Simulation summary

Formula	Theory	Remark	Reaction energy (electronic) [eV]	ΔrG at 200 °C, pi = 1 bar for every gas [eV]	ΔrG at 300 °C, pi = 1 bar for every gas [eV]	ΔrG at 400 °C, pi = 1 bar for every gas [eV]
reaction 3 MoO2Br2(g) + 8 CH3OH(g) → Mo(s) + 2 MoOBr3(g) + 8 HCHO(g) + 4 H2(g) + 4 H2O(g)	RPBE//rev-vdW-DF2	this method missed its lab check, putting depositions too far uphill	9.45	3.43	2.47	1.51
the reaction ScI3(g) + 5/2 SiH3Cl(g) → ScSi(s) + 3/2 SiI2(g) + 5/2 H2(g) + 5/2 HCl(g)	rev-vdW-DF2	this method missed its lab check, putting depositions too far uphill	3.84	2.06	1.73	1.38
reaction W((CH3)3CN)2(N(CH3)2)2(g) + 2 (CH3)2NNH2(g) → W(s) + 4 HN(CH3)2(g) + 3 CH3NCH2(g) + CH3CN(g)	rev-vdW-DF2	this method missed its lab check, putting depositions too far uphill	3.40	-0.95	-1.77	-2.59